DFT results

| Compound | Symmetry | Case | Method | Remark | Result |
|---|---|---|---|---|---|
| GaAs | - | Mg(Ga)-S(As) pair | r²SCAN | - | lowest obtained energy ΔE_min at 4.7 Å defect spacing and charge 0, measured from the closest-pair configuration 0.60 eV |
| 4H-SiC | P63mc | Ga on Si's site next to vanadium (V, which isn't a vacancy) on Si's site | r²SCAN | - | lowest obtained energy ΔE_min at 4.36 Å defect spacing and charge 0, measured from the closest-pair configuration 0.27 eV |
| ZnO | - | Li(Zn)-Sn(Zn) pair | r²SCAN | - | lowest obtained energy ΔE_min at 4.56 Å defect spacing and charge +1, measured from the closest-pair configuration 0.31 eV |
| Ge | - | As(Ge)-P(Ge) pair | r²SCAN | - | lowest obtained energy ΔE_min at 4.01 Å defect spacing and charge +2, measured from the closest-pair configuration -0.36 eV; lowest obtained energy ΔE_min at 4.71 Å defect spacing and charge +2, measured from the closest-pair configuration -0.41 eV; lowest obtained energy ΔE_min at 5.68 Å defect spacing and charge +2, measured from the closest-pair configuration -0.43 eV |
| 2H-MoS2 | P63/mmc | Re on Mo's site next to a vacancy of S | r²SCAN | - | lowest obtained energy ΔE_min at 3.98 Å defect spacing and charge +1, measured from the closest-pair configuration 0.08 eV; lowest obtained energy ΔE_min at 4.61 Å defect spacing and charge +1, measured from the closest-pair configuration 0.08 eV; lowest obtained energy ΔE_min at 5.08 Å defect spacing and charge +1, measured from the closest-pair configuration 0.07 eV |
| bixbyite In2O3 | Ia-3 | F(O)-Mo(In) pair | r²SCAN | - | lowest obtained energy ΔE_min at 4.78 Å defect spacing and charge +4, measured from the closest-pair configuration -0.29 eV; lowest obtained energy ΔE_min at 4.98 Å defect spacing and charge +4, measured from the closest-pair configuration -0.36 eV |
| theta-Al2O3 | - | F(O)-Hf(Al) pair | r²SCAN | - | lowest obtained energy ΔE_min at 3.41 Å defect spacing and charge +2, measured from the closest-pair configuration -0.49 eV; lowest obtained energy ΔE_min at 3.58 Å defect spacing and charge +2, measured from the closest-pair configuration -0.51 eV; lowest obtained energy ΔE_min at 4.2 Å defect spacing and charge +2, measured from the closest-pair configuration -0.49 eV |
| rhombohedral perovskite LaAlO3 | - | F(O)-V(Al) pair | r²SCAN | - | lowest obtained energy ΔE_min at 4.14 Å defect spacing and charge -2, measured from the closest-pair configuration 0.74 eV; lowest obtained energy ΔE_min at 4.34 Å defect spacing and charge -2, measured from the closest-pair configuration 0.77 eV; lowest obtained energy ΔE_min at 4.35 Å defect spacing and charge -2, measured from the closest-pair configuration 0.76 eV |
| ferroelectric orthorhombic HfO2 | - | N(O)-Ta(Hf) pair | r²SCAN | - | lowest obtained energy ΔE_min at 4.0 Å defect spacing and charge 0, measured from the closest-pair configuration 0.41 eV; lowest obtained energy ΔE_min at 4.07 Å defect spacing and charge 0, measured from the closest-pair configuration 0.43 eV; lowest obtained energy ΔE_min at 4.16 Å defect spacing and charge 0, measured from the closest-pair configuration 0.42 eV; lowest obtained energy ΔE_min at 4.18 Å defect spacing and charge 0, measured from the closest-pair configuration 0.43 eV; lowest obtained energy ΔE_min at 4.42 Å defect spacing and charge 0, measured from the closest-pair configuration 0.43 eV; lowest obtained energy ΔE_min at 4.47 Å defect spacing and charge 0, measured from the closest-pair configuration 0.41 eV |
| GaN | - | Si(Ga)-V(N) pair | r²SCAN | Si_Ga–v_N(+4) may not be converged | lowest obtained energy ΔE_min at 3.23 Å defect spacing and charge +4, measured from the closest-pair configuration -0.34 eV; lowest obtained energy ΔE_min at 3.73 Å defect spacing and charge +4, measured from the closest-pair configuration -0.53 eV; lowest obtained energy ΔE_min at 3.74 Å defect spacing and charge +4, measured from the closest-pair configuration -0.57 eV; lowest obtained energy ΔE_min at 4.54 Å defect spacing and charge +4, measured from the closest-pair configuration -0.67 eV |
| beta-Ga2O3 | C2/m | Ge on Ga's site next to N on O's site | r²SCAN | - | lowest obtained energy ΔE_min at 3.4 Å defect spacing and charge 0, measured from the closest-pair configuration 0.46 eV; lowest obtained energy ΔE_min at 3.57 Å defect spacing and charge 0, measured from the closest-pair configuration 0.49 eV; lowest obtained energy ΔE_min at 4.23 Å defect spacing and charge 0, measured from the closest-pair configuration 0.44 eV; lowest obtained energy ΔE_min at 4.34 Å defect spacing and charge 0, measured from the closest-pair configuration 0.41 eV; lowest obtained energy ΔE_min at 4.41 Å defect spacing and charge 0, measured from the closest-pair configuration 0.50 eV |
| rutile GeO2 | P42/mnm | F(O)-Ga(Ge) pair | r²SCAN | - | lowest obtained energy ΔE_min at 3.35 Å defect spacing and charge 0, measured from the closest-pair configuration 0.40 eV; lowest obtained energy ΔE_min at 3.45 Å defect spacing and charge 0, measured from the closest-pair configuration 0.36 eV; lowest obtained energy ΔE_min at 3.93 Å defect spacing and charge 0, measured from the closest-pair configuration 0.45 eV; lowest obtained energy ΔE_min at 4.33 Å defect spacing and charge 0, measured from the closest-pair configuration 0.37 eV; lowest obtained energy ΔE_min at 4.41 Å defect spacing and charge 0, measured from the closest-pair configuration 0.41 eV |